Simulation summary

## BeCdGe2P4 in I-4
r2SCAN results
bulk modulus B_0: 82 GPa

## MgCu2-type terbium dialuminide
r2SCAN results
remark: 4f moments left out
magnetization M: 0.00 Bohr magnetons per atom
experiment: saturation moment per atom = 2.87 μB

## Sr3Au11(013) surface in Immm
r2SCAN results
work function: 3.19 eV

## YBiTe in P4/nmm
r2SCAN+rVV10, with independent particles results
film k at 193 nm: 2.13
193 nm refractive index (RI) of the film: 1.23